Simulation summary

Within r2SCAN meta-GGA, an Al dangling bond (backed by three N) with added F near the interface of Si3N4 on the polar faces of Al0.25Ga0.75N (0.7 Å into the Al0.25Ga0.75N from interface 1, the metal face, (0001), of Al0.25Ga0.75N against Si3N4) (remark: one site in one model; the site was built around H, so may be tight; a lower structure may be missing; not checked against measurements) is found to have a passivation reaction energy relative to F2 molecules, with the Fermi level at Al0.25Ga0.75N midgap (negative if exothermic) of -5.02 eV and a ΔE_pass for HF → 1/2 H2 passivation (exothermic < 0), EF at midgap of Al0.25Ga0.75N of -2.20 eV.